Computed values

According to rev-vdW-DF2, an interstitial carbon impurity just beneath the (111) face of iridium (energetically most favourable site up to 2.15 Å into the slab, at 1.7 C atoms per square nanometre) has a vibrational frequency of C in the fixed host (lowest of three modes) of 517 cm⁻¹, a vibrational frequency of C in the fixed host (middle of three modes) of 520 cm⁻¹ and a vibrational frequency of C in the fixed host (highest of three modes) of 531 cm⁻¹.